Computed values

MnCo$_{2}$Ni$_{9}$ (space group I4/mmm), ordered I4/mmm structure with 56% unlike-atom pairs by GGA-PBEsol => volume 10.6 Å³ per atom
Fe$_{7}$Pb (space group I4/mmm) by HISS => computed band gap 0.00 eV